Simulation summary

Q: What does transition-state theory on r2SCAN+rVV10 (no better than guessing on published processes) give for the initial uptake of (cyclopentadienyl)tris(dimethylamido)hafnium after the inhibitor bis(dimethylamino)dimethylsilane (100 Pa; a full layer wherever it stays) on bare Ru(0001) versus amorphous HfO2 with 6.7 OH per nm² (precursor at 10 Pa) (remark: this method missed its lab check on sticking probabilities; first steps on ideal surfaces, not a film's selectivity; one patch of a glass that a learned potential made; the limits are for a further step that takes 1 s or no time; this approach missed its lab check on selectivity; uptake on HfO2 is rough; uptake on Ru(0001) may be too high)?
A: The lower bound on the uptake rate on Ru(0001) relative to that on HfO<sub>2</sub> at 150 °C, as log10 is 11.1, the lower bound on the uptake rate on Ru(0001) relative to that on HfO<sub>2</sub> at 250 °C, as log10 is 9.0, the lower bound on the uptake rate on Ru(0001) relative to that on HfO<sub>2</sub> at 350 °C, as log10 is 7.6, the upper bound on log10 of the uptake-rate ratio, Ru(0001) to HfO<sub>2</sub>, at 150 °C is 13.6, the upper bound on log10 of the uptake-rate ratio, Ru(0001) to HfO<sub>2</sub>, at 250 °C is 11.0 and the upper bound on log10 of the uptake-rate ratio, Ru(0001) to HfO<sub>2</sub>, at 350 °C is 9.3.